{"compound": "monoclinic HfO2", "space_group": "P21/c", "system": "Zr on Hf's site next to a vacancy of O, charge +2, on the O site with 3 Hf at 2.04 to 2.14 Å, atom: Hf with 6 O at 2.02 to 2.15 Å, 2.3 Å from the defect", "method": "DFT-r2SCAN", "Bader charge of Hf (ground state) [e]": 2.61, "change in the Bader charge of Hf (from the perfect crystal) [e]": -0.04}